Simulation summary

crystal	space group	theory	result
AlGaBP₃	Cm	PBEsol	incompressibility 104 GPa
ZnInAgGeTe₄	I4̄	PBEsol	V/N 32.5 Å³ per atom
AlPb₂AgLa	I4̄m2	HSE06	D(E) averaged from about 0.2 eV below to about 0.2 eV above E_F 0.284 states/eV per atom
Sn₂MgCl₆	C2/m	rVV10	lowest optical-branch frequency at the BZ center (negative for an imaginary mode) 42.52 1/cm